{"formula": "rhombohedral S1 Sb2 Te2", "sg": "No. 166", "case": "self-trapped hole (STH)", "xc": "r²SCAN+rVV10", "remark": "no self-trapped carrier was found", "energy gain of the trapped state over the delocalized state [eV]": 0.00}
{"formula": "orthorhombic O3 Sr2 Zn1", "sg": "No. 62", "case": "Vac_O defect, direct coordinates 0.17 0.25 0.77, Wyckoff symbol 4c", "xc": "r²SCAN with HSE06 band edges", "remark": "further charges may be stable", "no. of unpaired electrons for defect charge +2": 0.00, "no. of unpaired electrons for defect charge +1": 1, "no. of unpaired electrons for defect charge 0": 0.00}
{"formula": "alpha-Al2O3", "sg": "R-3c", "case": "Hf on Al's site next to Zn on Al's site", "xc": "r2SCAN", "remark": "Hf_Al–Zn_Al(-2) is lower with its parts further apart", "E(−/2−) - E_VBM [eV]": 6.87}
{"formula": "tetragonal Co4 Ge1 Mn3", "sg": "No. 139", "case": "(0 0 1)-oriented surface, terminated by 2 Co, with 2 Mn beneath", "xc": "r2SCAN", "work function [eV]": 4.18}